{"formula": "amorphous Ga-Zn-O with Ga:Zn = 5:1", "case": "Ga atom (bonded to 4 O; 3.37 Å from the defect) at an O vacancy holding two H (charge 0; as two H on metals; the missing O was bonded to 3 Ga; nearest metals Ga at 1.8 Å, Ga at 2.1 Å, Ga at 2.2 Å, Ga at 3.1 Å and Zn at 3.4 Å)", "xc": "HSE06 on r2SCAN geometries", "remark": "such values missed their lab check; a learned potential made the glass", "C_Q(⁷¹Ga) [MHz]": 7.7}
{"formula": "amorphous Ga-Zn-O with Ga:Zn = 2:1", "case": "Ga atom (neighbours O at 1.82, 1.86 and 1.91 Å; H at 1.61 Å; nearest metal Ga at 3.06 Å; 1.61 Å from the defect) at an O vacancy with one H 3.6 Å away (charge -1; as H on metal; the missing O was bonded to 2 Ga and 1 Zn; the metals nearest to the vacant site are Ga at 1.5 Å, Ga at 1.6 Å, Zn at 2.1 Å, Ga at 3.2 Å and Ga at 3.2 Å)", "xc": "LAK on r2SCAN geometries", "remark": "such values missed their lab check; a learned potential made the glass; metals trap two of the electrons; includes a lasting rearrangement of the glass", "C_Q(⁷¹Ga) [MHz]": -13.1, "EFG asymmetry parameter η": 0.51}
{"formula": "amorphous Ga2O3", "case": "Ga atom (bonded to 4 O at 1.84 to 1.87 Å) (the higher in coupling of 2 such), defect-free, quenched sample 5", "xc": "HSE06 on r2SCAN geometries", "remark": "such values missed their lab check; a learned potential made the glass", "C_Q(⁷¹Ga) [MHz]": 15.5}
{"formula": "amorphous In-Ga-Zn oxide (In:Ga:Zn = 1:4:1)", "case": "Ga atom (bonded to 5 O; 3.39 Å from the defect) at an O vacancy holding one H (charge +1; as H on metal; the missing O was bonded to 1 In and 2 Ga; nearest metals Ga at 2.1 Å, In at 2.5 Å, Ga at 2.6 Å, Ga at 3.2 Å and Ga at 3.4 Å)", "xc": "DFT (r2SCAN)", "remark": "such values missed their lab check; a learned potential made the glass", "C_Q(⁷¹Ga) [MHz]": 3.0, "EFG asymmetry parameter η": 0.26}
{"formula": "amorphous In-Ga-O with In:Ga = 1:2", "case": "Ga atom (with a share of the trapped electrons; neighbours O at 1.90, 1.91 and 1.92 Å; nearest metal In at 2.68 Å; 2.62 Å from the defect) at an O vacancy holding one H (charge -1; as H on metal; the missing O was bonded to 3 Ga; nearest metals Ga at 2.0 Å, Ga at 2.0 Å, Ga at 2.6 Å, In at 3.2 Å and Ga at 3.3 Å)", "xc": "DFT (r2SCAN)", "remark": "such values missed their lab check; a learned potential made the glass; metals trap two of the electrons, and in HSE06 such forms are almost never as stable as charge +1", "C_Q(⁷¹Ga) [MHz]": -11.8, "EFG asymmetry parameter η": 0.37}